First-principles data

crystal	system	functional	remark	energy change from the stoichiometric interface (relative to O2 at 0 K, uncorrected) [eV per O removed]
polar o-phase (Pca21) Hf₀.₅Zr₀.₅O₂(001) with RuAl(110) top and bottom contacts shorted together	8 cation planes thick, ordered alloy, CsCl-type RuAl strained to fit the film, abrupt single-domain model, polarization counted from cubic fluorite, with 1/2 O removed for each outermost cation at its top interface, polarized toward the top interface	RPBE on r²SCAN+rVV10 geometries	not checked against measurements; includes any change in the interface's reconstruction	3.31
a shorted capacitor of polar (Pca21) Hf0.5Zr0.5O2 (111) between Pt(111) electrodes	6 cation planes thick, ordered alloy, fcc Pt strained to fit the film, abrupt single-domain model, polarization counted from cubic fluorite, with 1/2 O removed for each outermost cation at its top interface, polarized away from the top interface	RPBE on r²SCAN+rVV10 geometries	not checked against measurements; an electrode reconstructed in the reference capacitor; includes any change in the interface's reconstruction	2.21